First-principles data

crystal; symmetry; system; theory; remark; ²⁹Si Fermi contact term [MHz]; ²⁹Si anisotropic HFCC A_aniso (A∥ = A_iso + 2A_aniso) [MHz]
diamond cubic Si; Fd-3m; point defect Sc_Si, charge 0, spin 1/2, about Cs symmetry, nucleus: Si with 4 Si at 2.32 to 2.36 Å, 2.32 Å from the atom with the most spin; HSE06 hybrid DFT; "sensitive to the k-mesh; rough, as it's sensitive to the k-mesh; the isotropic part lacks core polarization"; 7.98; -2.66
4H-SiC; -; point defect Cu_Si, 4H polytype, charge 0, spin 3/2, on the hexagonal site of Si, about C3v symmetry, nucleus: Si with 4 C at 1.86 to 1.89 Å, 3.09 Å from the atom with the most spin, mean of 6 alike; PBEsol on HSE06 geometries; the isotropic part lacks core polarization; 2.24; -0.57
beta-Si3N4; -; C_Si–C_Si complex, charge +1, spin 1/2, about Cs symmetry, nucleus: Si with 4 N at 1.71 to 1.77 Å, 3.95 Å from the atom with the most spin, mean of 2 alike; PBEsol on HSE06 geometries; the isotropic part lacks core polarization; -3.05; -0.71